Simulation summary

Calculations on SiC3 (Imm2) with GFN1-xTB (tight binding) yield an effective mass of electrons of 0.74 m0.
Calculations on CdMgC2S6 (No. 148) (+1% biaxial strain in the (0001) plane, other dimensions held) with DFT (r2SCAN) yield an effective mass of electrons of 0.54 m0.
Calculations on TlNaBa2I6 (No. 123) with DFT (PBE) yield an effective mass of electrons of 0.67 m0.
With DFT (PBE), we obtain for GaAlP2 (P3m1) (remark: doubtful: the k-points may have missed a band edge, or a crossing of bands) an effective mass of electrons of 0.15 m0.
With DFT (PBEsol), we obtain for GeSnO4 (No. 186) an effective mass of electrons of 0.29 m0.
Calculations on MgCd3S2Se2 (No. 8) (-1% biaxial strain in the (001) plane) with PW91 yield an effective mass of electrons of 0.13 m0.
Calculations on Pb2SSe (No. 12) with revPBE (remark: doubtful) yield an effective mass of electrons of 0.16 m0.
Calculations on NaBa4Bi3O (No. 140) (+2% uniaxial strain along [001]) with DFT (PBEsol) (remark: doubtful: the gap is so narrow that the bands may be inverted) yield an effective mass of electrons of 0.39 m0.
Experiment gives unstrained SiC (alpha, wurtzite, P63mc) an electron mass of 0.6 m_e (300 K). With GFN1-xTB (tight binding), we obtain for 14H-SiC (+0.75% biaxial strain in the (10-10) plane) (remark: doubtful) an effective mass of electrons of 0.64 m0.
With rev-vdW-DF2, we obtain for PbHgSe2 (No. 160) (remark: doubtful) an effective mass of electrons of 0.07 m0.
With DFT (PBEsol), we obtain for GeSi4 (No. 160) (+2% biaxial strain in the (10-10) plane, other dimensions held) an effective mass of electrons of 0.27 m0.
Calculations on W4SSe7 (P3m1) (+1.2% biaxial strain in the (0001) plane) with DFT (PBE) yield an effective mass of electrons of 0.47 m0.
Calculations on AlBNAs (No. 187) with vdW-DF-cx yield an effective mass of electrons of 0.17 m0.
With AM05, we obtain for La2SiGeO7 (No. 8) an effective mass of electrons of 0.52 m0.
With DFT (PBEsol), we obtain for Li2CdSiSe4 (No. 82) (+2.4% biaxial strain in the (001) plane) an effective mass of electrons of 0.25 m0.
Calculations on SrSc2TiO6 (No. 146) with RPBE (remark: doubtful) yield an effective mass of electrons of 7.00 m0.
Calculations on W3MoTe8 (No. 187) (+3% biaxial strain in the (0001) plane, other dimensions held) with rev-vdW-DF2 yield an effective mass of electrons of 0.74 m0.
Calculations on In5AlP6 (Cm) with PBE+D3 yield an effective mass of electrons of 0.08 m0.
Calculations on Mg8S7Se (No. 156) (+1% uniaxial strain along [0001]) with DFT (PBEsol) yield an effective mass of electrons of 0.24 m0.
With DFT (PBEsol), we obtain for Cd4SiS6 (No. 9) (+4.5% shear strain between [010] and [001]) an effective mass of electrons of 0.18 m0.
Calculations on InAlPAs (Pmm2) with DFT (PBEsol) yield an effective mass of electrons of 0.10 m0.
Calculations on Cd5PbS6 (No. 8) with DFT (PBE) yield an effective mass of electrons of 0.30 m0.
With DFT (PBEsol), we obtain for Cd5Zn3S4Se4 (Cm) an effective mass of electrons of 0.09 m0.
Calculations on In5GaP6 (No. 8) with DFT (r2SCAN) yield an effective mass of electrons of 0.07 m0.
Calculations on In5ScN6 (P31m) with DFT (PBEsol) yield an effective mass of electrons of 0.12 m0.
Calculations on Rb3Ca2Cl7 (I4/mmm) (-2% biaxial strain in the (110) plane) with DFT (PBEsol) yield an effective mass of electrons of 0.43 m0.
With DFT (PBE), we obtain for SnSiO4 (F-43m) an effective mass of electrons of 0.46 m0.
Calculations on BN (No. 42) with r2SCAN+rVV10 yield an effective mass of electrons of 0.46 m0.
With optB88-vdW, we obtain for Mo2S3Se (No. 11) (+1% uniaxial strain along [010]) (remark: doubtful) an effective mass of electrons of 0.83 m0.
Calculations on Hf3Si3N8 (C2) with GLLB-SC yield an effective mass of electrons of 0.69 m0.
Calculations on MgSn2ZnO4 (No. 99) (on the lattice of CdSn2ZnO4) with PBE+D3(BJ) (remark: doubtful) yield an effective mass of electrons of 0.56 m0.
Calculations on Ga2AlN3 (No. 44) (+2% uniaxial strain along [010]) with DFT (r2SCAN) yield an effective mass of electrons of 0.22 m0.